Computed values

compound; symmetry; case; functional; remark; result
ordered GaSb₀.₅P₀.₅; P-4m2, No. 115; -; DFT (PBEsol); doubtful: the gap is so narrow that the bands may be crossed or inverted; computed E_gap 0.09 eV
ordered Al₀.₇₅In₀.₂₅Sb; P-43m, No. 215; -; DFT (PBE); -; "maximum zone-centre phonon frequency ω_max of the modelled cell 311.0 cm⁻¹; alloy formation enthalpy from the F-43m parent compounds AlSb and InSb 8.360 meV atom⁻¹"
ZnS; P4₂/mnm, No. 136; (001) surface, thickness t = 3.8 Å; DFT (PBE); doubtful: it includes the strain energy of another functional's geometry; γ_surf 0.47 J/m^2
In₂AlN₃; Cmc2₁, No. 36; -; PET-MAD-S 1.6 (machine-learned potential); -; atomic volume 13.6 Å3/atom
MnFeSb; P-62m, No. 189; -; revTPSS; -; "density of electronic states g(E) within roughly 0.4 eV on either side of the Fermi level 0.626 states/eV per atom; spin polarization near EF -12.76 %; largest on-site spin moment 3.413 μ_B"
TiGeSi; Imm2, No. 44; (010) surface, thickness t = 8.7 Å; MACE-MPA-0 (machine-learned potential); doubtful; γ_surf 1.59 J/m^2
monoclinic Ga₂O₃; -; (100) surface, thickness t = 18.2 Å; PBE+D4; doubtful: it includes the strain energy of another functional's geometry; γ_surf 0.87 J/m^2
hexagonal WO₃; P6/mmm, No. 191; neutral oxygen vacancy (site 2 of 2), in the tungsten-rich limit, using a cell of 24 atoms; r2SCAN+rVV10; -; defect formation energy 1.46 eV
ilmenite-type MgSiO₃; -; (0001) surface, thickness t = 4.6 Å; DFT (PBE); -; "average nearest-neighbour interatomic distance 1.821 angstrom; extent of the slab's atomic coordinates along the surface normal 3.086 angstrom; minimum atomic pair distance r_min 1.802 angstrom"
ordered SnS₁.₅Se₀.₅; Cm, No. 8; sheet, 2-layer-thick film; r2SCAN+D3(BJ)-ATM; -; cleavage energy 0.23 J/m^2
HfZr₃NbN₅; Imm2, No. 44; -; DFT (r2SCAN); -; atomic volume 11.7 Å3/atom
In4GaPAs4; I-4m2; (100) surface, 4.2 Å film; AM05; -; γ_surf 0.45 J/m^2